Calculated properties

According to HSE06, a Si vacancy with added H near the interface of SiO2 on the polar faces of 4H-SiC (4H-SiC(0001) Si-face/SiO$_{2}$, interface no. 1, 3.2 Å on the semiconductor side) (remark: one site in one model; one charge is only metastable; the defect moves or rebonds away from this site; this method missed its lab check) has a +2/+1 CTL referenced to the 4H-SiC VBM of -0.05 eV.